First-principles data

optB88-vdW predicts that MoWN2 (P3m1) (2 + 2 superlattice) has a density of states within about 0.4 eV of the Fermi energy of 0.391 states/eV per atom.
PW91 gives Ag5CuSn2 (Pmm2, No. 25) a density of states within about 0.4 eV of the Fermi energy of 0.278 states/eV per atom.
DFT-PBE predicts that CoPtSi2 (P4mm, No. 99) (remark: doubtful) has a density of states within about 0.4 eV of the Fermi energy of 0.485 states/eV per atom.
DFT (LDA) predicts that ZrHfTiPdSi4 (Pm) (1 + 1 superlattice) has a density of states within about 0.4 eV of the Fermi energy of 0.530 states/eV per atom.
optB86b-vdW gives Mn2Co2SbAs (P-4m2, No. 115) (superlattice, 2/2 stacking) a density of states within about 0.4 eV of the Fermi energy of 0.599 states/eV per atom, a spin polarization near the Fermi level of 81.81 % and a maximum site-projected spin moment of 3.205 Bohr magnetons.
DFT (LDA) predicts that TiSeS (P-3m1, No. 164) (superlattice, 4/4 stacking) (remark: doubtful) has a density of states within about 0.4 eV of the Fermi energy of 0.296 states/eV per atom.
DFT-PBE gives NiB (Cmcm) a density of states within about 0.4 eV of the Fermi energy of 0.311 states/eV per atom.
DFT-PBE gives MoSiC2 (P6_3mc, No. 186) a density of states within about 0.4 eV of the Fermi energy of 0.451 states/eV per atom.
RPBE gives HfTiC2 (P-6m2) a density of states within about 0.4 eV of the Fermi energy of 0.149 states/eV per atom.
DFT (LDA) gives HfTiMo2CN3 (P3m1) (2 + 2 superlattice) (remark: doubtful) a density of states within about 0.4 eV of the Fermi energy of 0.632 states/eV per atom.
WC gives HfZrV2Si2Ge2 (Pmm2, No. 25) (superlattice, 1/1 stacking) a density of states within about 0.4 eV of the Fermi energy of 0.788 states/eV per atom.
SCAN predicts that ZrTi (P-6m2) (1 + 1 superlattice) has a density of states within about 0.4 eV of the Fermi energy of 1.072 states/eV per atom.
RPBE gives TaTiNb2C2 (P3m1) (1 + 1 superlattice) a density of states within about 0.4 eV of the Fermi energy of 0.595 states/eV per atom.
DFT-PBE gives Au2CuIn (Pmmm) a density of states within about 0.4 eV of the Fermi energy of 0.300 states/eV per atom.
DFT-PBE predicts that Cu2AlInO4 (P3m1) (1 + 1 superlattice) has a density of states within about 0.4 eV of the Fermi energy of 0.506 states/eV per atom, a spin polarization near the Fermi level of -12.01 % and a maximum site-projected spin moment of 0.376 Bohr magnetons.
DFT-PBEsol predicts that FeCo2Ni (P4/mmm, No. 123) has a density of states within about 0.4 eV of the Fermi energy of 0.982 states/eV per atom and a maximum site-projected spin moment of 2.585 Bohr magnetons.
PBE+D3(BJ) predicts that germanium(IV) selenide (P-3m1, No. 164) (remark: doubtful) has a density of states within about 0.4 eV of the Fermi energy of 0.303 states/eV per atom.
DFT (LDA) predicts that TiNbSiGe (Pmm2, No. 25) has a density of states within about 0.4 eV of the Fermi energy of 0.601 states/eV per atom.
DFT (LDA) gives HfZrV2Re2 (Pmma) (2 + 2 superlattice) a density of states within about 0.4 eV of the Fermi energy of 0.651 states/eV per atom.
DFT-PBE gives TaWSe2S2 (P-6m2) (2 + 2 superlattice) (remark: doubtful) a density of states within about 0.4 eV of the Fermi energy of 0.380 states/eV per atom.
DFT-PBE predicts that A15 niobium stannide (Pm-3n, No. 223) (remark: doubtful) has a density of states within about 0.4 eV of the Fermi energy of 1.094 states/eV per atom.
Experiment gives Ni (Fm-3m) an ordered moment of 0.6 μB (fcc, for Ni, 0 K, neutron diffraction). DFT-PBEsol predicts that Ni (Fm-3m) has a density of states within about 0.4 eV of the Fermi energy of 1.515 states/eV per atom, a spin polarization near the Fermi level of -67.20 % and a maximum site-projected spin moment of 0.647 Bohr magnetons.
DFT-PBE predicts that Ag2InSn (P2/m, No. 10) (superlattice, 1/1 stacking) has a density of states within about 0.4 eV of the Fermi energy of 0.332 states/eV per atom.
DFT-r2SCAN gives W2SiGe (Pmm2, No. 25) a density of states within about 0.4 eV of the Fermi energy of 0.327 states/eV per atom.
r²SCAN+rVV10 predicts that HfTiN2 (C2/m, No. 12) has a density of states within about 0.4 eV of the Fermi energy of 0.387 states/eV per atom.
SCAN gives Mo6SiGe (Pm-3) (1 + 1 superlattice) a density of states within about 0.4 eV of the Fermi energy of 0.439 states/eV per atom.
DFT (LDA) gives AgCu3Ni2AlSn (Pmm2, No. 25) (superlattice, 1/1 stacking) a density of states within about 0.4 eV of the Fermi energy of 0.473 states/eV per atom.
DFT-PBEsol gives ZrSnSe2S2 (Pm, No. 6) (superlattice, 1/1 stacking) a density of states within about 0.4 eV of the Fermi energy of 0.202 states/eV per atom.
DFT-PBE predicts that CuPt (P4/mmm) (3 + 3 superlattice) has a density of states within about 0.4 eV of the Fermi energy of 0.773 states/eV per atom, an unscreened plasma energy averaged over polarisation directions of 6.265 eV, an unscreened plasma energy in the basal plane of 6.821 eV, a bare c-axis plasma frequency ω_p,c of 4.969 eV, a direction-averaged resistivity scaling figure of merit (ρ_0λ) of 7.271 10⁻¹⁶ Ω m² and a resistivity–mean free path product in the basal plane of 6.052 10⁻¹⁶ Ω m².
DFT-PBE predicts that Hf2TaNbC2N2 (R3m) (1 + 1 superlattice) has a density of states within about 0.4 eV of the Fermi energy of 0.310 states/eV per atom.
DFT-PBEsol gives tetragonal tungsten silicide (I4/mmm, No. 139) a density of states within about 0.4 eV of the Fermi energy of 0.130 states/eV per atom.
DFT-PBE gives α-zirconium a density of states within about 0.4 eV of the Fermi energy of 1.121 states/eV per atom.